Computed values

Compound & Space group & System & Theory & Remark & Result \\
\hline
Ga$_4$PAs$_2$Sb & No. 160 & - & GFN1-xTB (tight binding) & - & bulk modulus K 59 GPa \\
InHCl & No. 139 & under an applied pressure of 6 GPa & evGW@r²SCAN & - & calculated E$_g$^dir 4.081 eV \\
GaAl2P3 & Immm & - & HSE03 & - & atomic volume 16 A^3/atom \\
LaSc2N & R-3m & - & HSE06 & - & single-crystal elastic constant C13 20.63 GPa; single-crystal elastic constant C33 118.9 GPa; single-crystal elastic constant C44 8.86 GPa; Poisson's ratio (Voigt–Reuss–Hill average) 0.342 \\
MgAs$_2$O$_6$ & No. 162 & - & r²SCAN-L & doubtful & hole effective mass (harmonic mean over directions) 3.234 m_0 \\
lanthanum tungsten nitride & No. 26 & - & PBEsol & without LO-TO splitting & highest optical phonon frequency at Γ 947 cm⁻¹ \\
Cu2ZnSiSe2Te2 & Fmm2 & - & LDA+U & - & atomic volume 23 A^3/atom \\
L1₁-ordered PtCu & - & - & LDA (VWN) & - & D(E) averaged from about 0.2 eV below to about 0.2 eV above E$_F$ 0.433 states/eV per atom; average v$_F$ 7.298 10⁵ m/s \\
La$_6$Sb$_3$Se$_2$S & No. 12 & - & PBEsol & - & D(E) averaged from about 0.4 eV below to about 0.4 eV above E$_F$ 0.458 states/eV per atom; Hill-averaged shear modulus G$_H$ 35.26 GPa; Hill-averaged Young's modulus 89.87 GPa; ω$_{max}$(Γ) of the simulation cell 199.1 cm⁻¹; mixing energy relative to La$_2$SbSe and La$_2$SbS in the P4/mmm structure -1.111 meV/atom; Poisson's ratio (Voigt–Reuss–Hill average) 0.274 \\
SrSe$_3$ & No. 113 & - & r²SCAN & - & formation energy per atom -1.1 eV atom⁻¹ \\
BaCdOSe & P63mc & +0.75% biaxial strain in the (0001) plane & LDA & - & atomic volume 24 A^3/atom \\
Ta2Nb3HfC6 & P3m1 & - & MACE-MPA-0 (machine-learned potential) & - & single-crystal elastic constant C44 223.8 GPa; Poisson's ratio (Voigt–Reuss–Hill average) 0.256; polycrystalline P-wave velocity 7.500 km/s; polycrystalline transverse sound velocity 4.295 km/s; Debye characteristic temperature from elastic data 629.6 K \\
KRbMg$_2$Sb$_2$ & No. 99 & - & r²SCAN & - & low-frequency dielectric constant 11 \\
Lu$_4$Pt$_4$AlGa & No. 12 & - & r²SCAN+SOC & - & calculated band gap 0.0 eV \\
RbLiSe & No. 129 & - & mBEEF & - & atomic volume 27 A^3/atom \\
Sc$_3$AlN$_4$ & No. 65 & (001) in-plane biaxial strain of -0.5% & PET-OMat-S (machine-learned potential) & - & strain-induced change in total energy 0.794 meV/atom; avg. in-plane stress (+ = tension) -2.342 GPa \\
ScAlN$_2$ & No. 156 & - & PBEsol on HSE06 bands with spin–orbit coupling & - & isotropic average of the electron mobility at T = 300 K 54.24 cm² V⁻¹ s⁻¹; μ$_e$,ab (300 K) 77.19 cm² V⁻¹ s⁻¹; electron mobility parallel to c at 300 K 8.360 cm² V⁻¹ s⁻¹; mean μ$_e$ in the strained plane at 300 K 42.77 cm² V⁻¹ s⁻¹; 300 K electron mobility, perpendicular to the plane of strain 77.19 cm² V⁻¹ s⁻¹ \\
V$_2$Pb & No. 139 & - & PBEsol+DMFT & - & calculated band gap 0.0 eV \\
WNi2Au & P4/mmm & on the lattice of WNi2Cu & PBEsol & - & phonon contribution to the basal-plane electrical resistivity at 300 K 7.119 μΩ cm; phonon contribution to the c-axis resistivity at 300 K 8.146 μΩ cm; λ 0.246; mean free path of electrons at 300 K 13.23 nm \\
Ni$_2$CuIn & No. 225 & - & SevenNet-0 (machine-learned potential) & - & atomic volume 13 A^3/atom \\
Sc2HfO5 & C2/c & - & r²SCAN & - & atomic volume 12 A^3/atom \\
Sr$_2$CaAg$_3$ & No. 123 & - & SevenNet-0 (machine-learned potential) & - & formation energy per atom -0.3 eV atom⁻¹ \\
Nb$_2$SiP & No. 99 & - & PBEsol & - & lowest optical phonon frequency at Γ (imaginary shown as negative) 116.5 cm⁻¹; phonon contribution to the basal-plane electrical resistivity at 300 K 20.97 μΩ cm; phonon contribution to the c-axis resistivity at 300 K 70.48 μΩ cm; λ 0.480; mean free path of electrons at 300 K 5.490 nm \\
Zr$_2$NbCo$_2$ & No. 71 & - & PBEsol & - & atomic volume 16 A^3/atom \\
Ti$_3$Zn$_2$Ge & No. 123 & - & LDA (VWN) & - & net magnetic moment μ 0.0 μ_B/atom \\
BeHg3S2Se2 & Fmm2 & -1% biaxial strain in the (001) plane & HSE06 & - & atomic volume 24 A^3/atom \\
InMgF3 & Pm-3m & - & LDA & - & hole effective mass (harmonic mean over directions) 1.312 m_0 \\
InGa$_3$As$_4$ & No. 25 & (010) in-plane biaxial strain of -1% & r²SCAN+D4 & - & atomic volume 23 A^3/atom \\
Mo$_2$RhPt & No. 47 & - & PBEsol & - & polycrystalline transverse sound velocity 3.441 km/s; Debye characteristic temperature from elastic data 466.6 K \\
Sc2NbPt6Ni3 & C2/m & - & vdW-DF-cx & doubtful: it includes the strain energy of another functional's geometry & formation energy per atom -0.8 eV atom⁻¹ \\
ZrSi$_2$Ge$_3$ & No. 156 & - & PET-OMAD-S (machine-learned potential) & - & formation energy per atom 0.2 eV atom⁻¹ \\
antimony phosphide & No. 164 & - & LDA & doubtful: it relaxed to a cell whose proportions differ from the given one's by over 8% & D(E) averaged from about 0.4 eV below to about 0.4 eV above E$_F$ 0.210 states/eV per atom \\